Relaxed structures from a DFT study of Rh on Ta's site in TaC (Fm-3m)

They can include metastable forms and reference structures, such as a clean host or a free molecule. Learned potentials proposed many of the starting structures, and made any amorphous part.

A periodic cell (C64RhTa63), relaxed in PBEsol:
128
Lattice="0 8.8778 8.8778 8.8778 0 8.8778 8.8778 8.8778 0" pbc="T T T"
Rh 0.005 0.011 0.017
Ta 2.204 0.001 2.206
C 2.216 2.219 2.217
C 4.437 4.44 2.22
C 6.657 6.661 2.218
Ta 8.876 6.671 2.206
C 8.875 8.878 2.222
Ta 4.438 0.001 4.44
C 4.437 2.222 4.438
C 2.218 4.44 4.438
Ta 4.437 4.44 4.439
C 6.655 4.441 4.438
Ta 8.875 4.439 4.438
C 4.437 6.658 4.439
Ta 6.658 6.663 4.441
C 8.876 6.663 4.429
Ta 11.093 6.662 4.44
C 6.659 8.879 4.43
C 11.092 8.879 4.428
Ta 6.658 11.096 4.44
C 8.875 11.096 4.429
Ta 11.093 11.097 4.44
Ta 8.876 8.879 4.501
Ta 6.666 0.001 6.666
C 6.657 2.22 6.658
Ta 8.876 2.209 6.667
C 4.437 4.441 6.656
Ta 6.66 4.443 6.66
C 8.876 4.432 6.661
Ta 11.092 4.443 6.659
C 2.217 6.66 6.658
Ta 4.44 6.663 6.661
C 6.656 6.659 6.657
Ta 8.875 6.652 6.651
C 11.095 6.659 6.657
Ta 13.311 6.662 6.66
C 4.428 8.879 6.661
Ta 6.649 8.879 6.651
C 8.877 8.88 6.671
Ta 11.105 8.88 6.65
C 13.323 8.879 6.662
Ta 4.439 11.096 6.66
C 6.656 11.099 6.657
Ta 8.876 11.107 6.652
C 11.095 11.099 6.657
Ta 13.311 11.096 6.659
Ta 6.659 13.315 6.66
C 8.875 13.326 6.662
Ta 11.092 13.314 6.659
Ta 6.666 2.209 8.877
C 8.875 2.22 8.876
Ta 11.083 2.209 8.877
Ta 4.436 4.44 8.876
C 6.66 4.432 8.877
C 11.091 4.431 8.877
Ta 13.315 4.442 8.877
Ta 8.876 4.5 8.877
Ta 2.205 6.671 8.877
C 4.428 6.663 8.877
Ta 6.649 6.652 8.877
C 8.876 6.673 8.879
Ta 11.104 6.652 8.877
C 13.323 6.664 8.877
Ta 15.544 6.67 8.877
C 2.216 8.878 8.876
Ta 4.497 8.879 8.877
C 6.669 8.88 8.879
Ta 8.873 8.878 8.872
C 11.082 8.88 8.878
Ta 13.258 8.879 8.877
C 15.542 8.878 8.876
C 4.427 11.095 8.877
Ta 6.649 11.107 8.877
C 8.876 11.085 8.879
Ta 11.104 11.108 8.877
C 13.324 11.095 8.877
C 6.66 13.327 8.877
Ta 8.876 13.261 8.877
C 11.091 13.328 8.877
C 8.875 15.545 8.876
Ta 8.875 2.208 11.083
Ta 6.657 4.442 11.094
C 8.875 4.43 11.093
Ta 11.094 4.443 11.095
Ta 4.439 6.662 11.094
C 6.656 6.659 11.097
Ta 8.876 6.652 11.107
C 11.095 6.659 11.096
Ta 13.311 6.661 11.094
C 4.427 8.879 11.093
Ta 6.65 8.88 11.106
C 8.876 8.88 11.083
Ta 11.103 8.879 11.107
C 13.324 8.879 11.092
Ta 15.545 8.879 11.084
Ta 4.439 11.097 11.095
C 6.656 11.099 11.097
Ta 8.875 11.107 11.106
C 11.095 11.099 11.097
Ta 13.312 11.097 11.095
C 15.535 11.097 11.095
Ta 6.657 13.315 11.094
C 8.876 13.328 11.093
Ta 11.094 13.316 11.095
C 13.315 13.318 11.098
C 11.094 15.539 11.095
Ta 8.875 4.442 13.317
Ta 6.658 6.662 13.313
C 8.875 6.664 13.325
Ta 11.093 6.661 13.313
C 6.66 8.879 13.324
Ta 8.876 8.879 13.261
C 11.091 8.879 13.325
Ta 13.312 8.879 13.316
Ta 6.658 11.096 13.313
C 8.876 11.094 13.325
Ta 11.093 11.097 13.313
C 13.315 11.1 13.316
C 11.096 13.318 13.316
Ta 13.315 13.318 13.317
C 15.533 13.318 13.316
C 13.314 15.536 13.316
Ta 8.876 6.67 15.544
C 8.875 8.878 15.547
Ta 11.083 8.879 15.545
C 11.094 11.097 15.537
C 13.314 13.318 15.534
C 15.534 15.538 15.536
